Calculated properties

According to r2SCAN meta-GGA, an O atom (bonded to 2 Ga and 1 Zn; to 2 Ga and 2 Zn without the defect; 1.80 Å from the defect) at an O vacancy holding two H (charge +2; as one H on metal and a hydroxyl; the missing O was bonded to 4 Zn; nearest metals Zn at 1.8 Å, Zn at 1.9 Å, Zn at 2.1 Å, Zn at 2.4 Å and Zn at 3.4 Å) in a-Ga-Zn-O (cation ratio Ga:Zn = 1:2) (remark: such values missed their lab check; a learned potential made the glass) has an oxygen-17 quadrupolar coupling C_Q of -4.56 MHz and a quadrupolar asymmetry of 0.60.

According to r2SCAN meta-GGA, an O atom (bonded to 4 In; 3.86 Å from the defect) at interstitial H (charge -1; as H on metal; nearest metals In at 1.8 Å, Ga at 1.9 Å, Ga at 2.3 Å, In at 2.6 Å and Ga at 3.7 Å) in amorphous mixed oxide of indium, gallium and zinc in the atomic proportions 3:2:1 (remark: such values missed their lab check; a learned potential made the glass; usually not the lowest form at this charge; includes a lasting rearrangement of the glass) has an oxygen-17 quadrupolar coupling C_Q of 3.09 MHz and a quadrupolar asymmetry of 0.54.

According to LAK on r2SCAN geometries, an O atom (bonded to 2 In and 1 Zn; 2.96 Å from the defect) at interstitial H (charge -1; as H on metal; nearest metals In at 1.8 Å, Zn at 1.9 Å, In at 2.8 Å, Zn at 2.9 Å and In at 2.9 Å) in a-In-Zn-O (cation ratio In:Zn = 5:1) (remark: such values missed their lab check; a learned potential made the glass; usually not the lowest form at this charge) has an oxygen-17 quadrupolar coupling C_Q of 4.61 MHz.

According to LAK on r2SCAN geometries, an O atom (bonded to 1 In and 2 Ga; 3.95 Å from the defect) at an O vacancy with one H 2.2 Å away (charge -1; as H on metal; the missing O was bonded to 4 In; the metals nearest to the vacant site are In at 1.8 Å, In at 2.0 Å, In at 2.4 Å, In at 2.6 Å and In at 3.7 Å) in amorphous mixed oxide of indium, gallium and zinc in the atomic proportions 3:1:1 (remark: such values missed their lab check; a learned potential made the glass; it may ionize in a larger cell; metals trap two of the electrons, and in HSE06 such forms are almost never as stable as charge +1) has an oxygen-17 quadrupolar coupling C_Q of 4.70 MHz.

According to LAK on r2SCAN geometries, an O atom (bonded to 1 Ga and 3 Zn; 3.31 Å from the defect) at an O vacancy (charge +2; the missing O was bonded to 4 Zn; nearest metals Zn at 2.1 Å, Zn at 2.4 Å, Zn at 2.5 Å, Zn at 2.5 Å and Zn at 3.0 Å) in a-Ga-Zn-O (cation ratio Ga:Zn = 1:5) (remark: such values missed their lab check; a learned potential made the glass; the sign means little, as η is near 1) has an oxygen-17 quadrupolar coupling C_Q of 2.25 MHz.

At the r2SCAN meta-GGA level, an O atom (bonded to 1 In and 2 Ga; 3.87 Å from the defect) at interstitial H (charge +1; as a hydroxyl; nearest metals In at 2.4 Å, In at 2.4 Å, In at 3.0 Å, Ga at 3.1 Å and Ga at 3.1 Å) in a-In-Ga-O (cation ratio In:Ga = 2:1) (remark: such values missed their lab check; a learned potential made the glass) shows an oxygen-17 quadrupolar coupling C_Q of 3.07 MHz and a quadrupolar asymmetry of 0.89.

At the HSE06 on r2SCAN geometries level, an O atom (bonded to 1 In and 2 Zn; 3.79 Å from the defect) at interstitial H (charge -1; as H on metal; nearest metals Zn at 1.6 Å, Zn at 1.7 Å, In at 2.9 Å, In at 3.3 Å and Zn at 3.6 Å) in a-In-Zn-O (cation ratio In:Zn = 2:1) (remark: such values missed their lab check; a learned potential made the glass; usually not the lowest form at this charge; includes a lasting rearrangement of the glass; the sign means little, as η is near 1) shows an oxygen-17 quadrupolar coupling C_Q of -2.70 MHz.

According to LAK on r2SCAN geometries, an O atom (bonded to 1 In, 1 Ga and 1 Zn; to 2 In, 1 Ga and 1 Zn without the defect; 3.57 Å from the defect) at an O vacancy with one H 2.7 Å away (charge -1; as H on metal; the missing O was bonded to 1 Ga and 2 Zn; the metals nearest to the vacant site are Ga at 1.4 Å, Zn at 1.8 Å, Ga at 2.9 Å, Zn at 3.4 Å and Ga at 3.7 Å) in underdense amorphous InGaZnO₄ of density 5.53 g/cm³ (remark: such values missed their lab check; a learned potential made the glass; metals trap two of the electrons, and in HSE06 such forms are almost never as stable as charge +1) has an oxygen-17 quadrupolar coupling C_Q of 3.57 MHz.